DFT results

r2SCAN+rVV10 run on hydroxylated (101) face of α-cristobalite SiO2 with 4.9 OH nm⁻² present as single silanols, gain peak (mostly the bend of OH bonded to Hf and Si) in the infrared difference spectrum (after less before, reacting groups only, field normal to the surface, 20 cm-1 line width) of the step In-O-H* + HfCl4 → In-O-HfCl3* + HCl (earlier: InMe3 binds at O-H and loses Me as CH4, then H2O replaces the grafted group's Me with OH, releasing CH4 (twice)), lateral cell size 1.6 nm² (remark: not checked against measurements; the product may have lower forms) finished: gain in integrated IR intensity per cell, taken as that of one line of matching height = 160 km/mol
RPBE run on single Ru adatom at a type-A step edge (square microfacet) of Hf(0001) (remark: the same calculation in r2SCAN+rVV10 missed its lab check on barriers; the program warned about an electronic state; the slab's magnetism may be an artefact) finished: energy barrier for an adatom at the upper step edge to hop down to the lower terrace = 0.714 eV, Schwoebel barrier for hopping over the step edge (descent saddle less terrace saddle) = 0.222 eV
one-shot HSE06 on r2SCAN+rVV10 orbitals and geometries run on free-standing rutile (P42/mnm) TiO2(110) slab with 6 cation layers, p(2×1), clean surfaces, 2 substitutional Y at Ti sites with 1 O vacancy per 38 Å² cell, dopants in the middle of the film (remark: not checked against measurements; the k-mesh can miss a band edge) finished: ionisation energy on the higher-vacuum-level side = 8.50 eV, ionisation energy I measured to the lower of the slab's two vacuum levels = 7.85 eV
ωB97X-D3(BJ) run on gaseous CrO2(OiPr)2⁺, doublet, cation of: diisopropoxodioxochromium (remark: the ion is at best metastable) finished: shortest distance from the central chromium atom to a ligand oxygen atom = 1.535 Å, maximum centre-to-ligand Cr–O distance = 1.898 Å, minimum O-Cr-O angle = 105 °, maximum bond angle θ(O-Cr-O) = 114 °
r2SCAN meta-GGA run on amorphous In-Ga-Zn-O (In:Ga:Zn = 2:1:3), O atom (bonded to 1 In and 3 Zn; 3.50 Å from the defect) at an O vacancy holding one H (charge -1; as H on metal; the missing O was bonded to 1 In, 1 Ga and 1 Zn; nearest metals Zn at 1.7 Å, Ga at 1.7 Å, In at 2.3 Å, In at 2.8 Å and Zn at 3.2 Å) (remark: such values missed their lab check; a learned potential made the glass; it may ionize in a larger cell; metals trap two of the electrons, and in HSE06 such forms are almost never as stable as charge +1) finished: ¹⁷O quadrupole coupling constant (C_Q) = -2.40 MHz, electric field gradient asymmetry parameter = 0.25
LAK on r2SCAN geometries run on amorphous In-Ga-Zn oxide (In:Ga:Zn = 1:3:2), O atom (bonded to 1 In and 2 Ga; 2.43 Å from the defect) at interstitial H (charge -1; as a hydroxyl; nearest metals Ga at 2.4 Å, Ga at 2.7 Å, Ga at 2.7 Å, In at 2.7 Å and In at 2.8 Å) (remark: such values missed their lab check; a learned potential made the glass; metals trap two of the electrons, and in HSE06 such forms are almost never as stable as charge +1) finished: ¹⁷O quadrupole coupling constant (C_Q) = 4.24 MHz
r2SCAN molecular dynamics run on hydrogen-terminated silicon (100)-(2×1) with singly capped dimer atoms, modified by adding 1.7 × 10¹⁴ cm⁻² of HF, recoil ejection of H from the surface, individual trajectory of hydrogen recoiling perpendicularly outward from the very top of the slab, initial kinetic energy 3.699 eV, 1 H–Si bond to the surface, 0 K, 1.18 nm² cell finished: normal component of the H kinetic energy after 2.14 fs = 2.57 eV, normal component of the H kinetic energy after 4.97 fs = 1.15 eV, normal component of the H kinetic energy after 9.26 fs = 0.50 eV, normal component of the H kinetic energy after 15.42 fs = 0.24 eV
HSE06 ΔSCF on r2SCAN geometries run on amorphous Ga2O3, Ga atom (neighbours O at 1.88, 1.88, 2.04 and 2.05 Å; H at 1.55 Å; nearest metal Ga at 2.89 Å; 1.55 Å from the defect) at an O vacancy holding one H (charge -1; as H on metal; the missing O was bonded to 3 Ga; nearest metals Ga at 1.5 Å, Ga at 1.8 Å, Ga at 2.2 Å, Ga at 3.3 Å and Ga at 3.4 Å) (remark: not checked against measurements; a learned potential made the glass; metals trap two of the electrons; without the cell's charged background, about 0.2 eV higher per unit of positive charge) finished: Ga 2p core-level binding energy shift relative to the Ga average in the defect-free film = -0.53 eV